1. NaH6SO6F in R3: GGA-PBE calculated density 2.263 g cm⁻³, mean nearest-neighbour (NN) spacing 1.173 Å, lattice parameter a 5.944 Å, unit-cell edge length c 12.67 Å, average distance from the S site to its 6 nearest neighbors 1.686 Å
2. orthorhombic ThVB4 in Cmmm: r²SCAN calculated density 8.243 g cm⁻³, mean nearest-neighbour (NN) spacing 2.028 Å, lattice parameter a 7.462 Å, lattice constant b 9.594 Å, unit-cell edge length c 3.672 Å, average distance from the V site to its 11 nearest neighbors 2.382 Å
3. trigonal GeSi11 in P3m1: GGA-PBEsol calculated density 2.608 g cm⁻³, mean nearest-neighbour (NN) spacing 2.355 Å, lattice parameter a 3.855 Å, unit-cell edge length c 18.88 Å, average distance from the Ge site to its 4 nearest neighbors 2.381 Å
4. monoclinic Ga2NAs in Pm: GGA-PBEsol calculated density 5.740 g cm⁻³, mean nearest-neighbour (NN) spacing 2.105 Å, lattice parameter a 6.201 Å, lattice constant b 3.576 Å, unit-cell edge length c 11.92 Å, conventional-cell β 90.14 deg
5. hexagonal ordered W0.5Mo0.5Se2 in P-6m2: rev-vdW-DF2 calculated density 8.019 g cm⁻³, mean nearest-neighbour (NN) spacing 2.543 Å, lattice parameter a 3.303 Å, unit-cell edge length c 13.06 Å, average distance from the Se site to its 3 nearest neighbors 2.543 Å
6. tetragonal WReO6 in P4/mmm: GGA-PBEsol calculated density 7.123 g cm⁻³, mean nearest-neighbour (NN) spacing 1.884 Å, lattice parameter a 5.357 Å, average distance from the Re site to its 5 nearest neighbors 1.881 Å
7. orthorhombic CoSi in Pnma: DFT-LDA calculated density 6.518 g cm⁻³, mean nearest-neighbour (NN) spacing 2.241 Å, lattice parameter a 5.236 Å, lattice constant b 2.869 Å, unit-cell edge length c 5.904 Å, average distance from the Co site to its 10 nearest neighbors 2.459 Å [experiment: CoSi (FeSi type, P213): density = 6.592 g/cm³ (X-ray)]
8. monoclinic IrCu3 in C2/m: GGA-PBEsol calculated density 13.01 g cm⁻³, mean nearest-neighbour (NN) spacing 2.561 Å, lattice parameter a 8.613 Å, lattice constant b 2.605 Å, unit-cell edge length c 4.445 Å, conventional-cell β 101.6 deg
9. rhombohedral BiInAsSb in R3m: GGA-PBEsol calculated density 8.038 g cm⁻³, mean nearest-neighbour (NN) spacing 2.942 Å, lattice parameter a 4.124 Å, unit-cell edge length c 21.90 Å, average distance from the In site to its 6 nearest neighbors 3.074 Å
10. In2BN3 in P63mc: GGA-PBEsol calculated density 6.426 g cm⁻³, mean nearest-neighbour (NN) spacing 1.851 Å, lattice parameter a 3.230 Å, unit-cell edge length c 16.15 Å, average distance from the In site to its 4 nearest neighbors 2.093 Å
11. SnGeSb4Te8 in Cm: GGA-PBE calculated density 5.831 g cm⁻³, mean nearest-neighbour (NN) spacing 2.880 Å, lattice parameter a 13.88 Å, lattice constant b 6.154 Å, unit-cell edge length c 12.45 Å, conventional-cell β 114.4 deg
12. rhombohedral AlIn3PSb3 in R3m: GGA-PBEsol calculated density 5.204 g cm⁻³, mean nearest-neighbour (NN) spacing 2.587 Å, lattice parameter a 8.863 Å, unit-cell edge length c 10.80 Å, average distance from the P site to its 4 nearest neighbors 2.563 Å